Task: estimate the r2SCAN meta-GGA result for Fe at the Mg position in Mg3CuO4 (Pm-3m) (1 in 12).
Answer: lattice constant a 4.206 Å, mean distance from the doped site to its 6 nearest neighbours 2.084 Å and change in volume per atom 0.998 %

Q: What does GGA-PBEsol give for Ge18Si23P (Cm) (remark: doubtful)?
A: The largest spin moment on one atom is 0.014 μB.

Q: What does PET-OMAD-S (machine-learned potential) give for TiPtSi2 (Pmn21)?
A: The formation energy is -0.7 eV/atom.

Q: What does GGA-PBEsol give for CoPt3Al6 (P3m1)?
A: The lattice constant a is 4.139 Å and the lattice constant c is 10.27 Å.

Task: estimate the HSE06@PBE result for the (010) surface of orthorhombic MgSiN2 (Pna21) (9.7 Å film).
Answer: computed band gap 4.3 eV
In experiments on bulk MgSiN2 (Pna21), the band gap is 5.6 eV (X-ray emission and absorption).

Task: estimate the HSEsol result for a (010) slab of Na2Ag3Cl5 (C2/m) (3.9 Å film).
Answer: computed smallest direct gap 4.146 eV

Q: What does GGA-PBE give for a (100) slab of Pd2GaSb (Pmn21) (3.7 Å film)?
A: The work function is 4.4 eV.

Q: What does PBE+D3(BJ) give for a 2D slab of W3MoS6Se2 (Cm) (2 layers)?
A: The cleavage energy is 0.6 J/m2.

Task: estimate the GGA-PBE result for HfZrW2O8 (C222).
Answer: density 8.156 g/cm³, mean distance to the nearest neighbour 2.021 Å, lattice constant a 5.707 Å, lattice constant b 9.553 Å, lattice constant c 5.717 Å and mean distance from Hf to its 6 nearest neighbours 2.075 Å

Task: estimate the PBE+D3(BJ) result for NbW3S5Se3 (Cm).
Answer: lattice constant a 25.24 Å, lattice constant b 3.234 Å and lattice constant c 5.598 Å

Task: estimate the GGA-PBEsol result for the (001) surface of HoN (Fm-3m) (4.8 Å film).
Answer: net magnetic moment 2.0 μB/atom

Q: What does PET-OMAD-S (machine-learned potential) give for ordered Si0.5Sn0.375Ge0.125 (Pm-3m) (remark: doubtful: the cell and its end members may not have kept one structure)?
A: The energy of mixing from SiSn and SiGe in the Fm-3m structure is 37.59 meV/atom.